Calculated properties

DFT-HSE06 predicts that Pb3SnSe4 (C2/m) (under 1 GPa pressure) has an atomic volume of 28.3 Å³ per atom.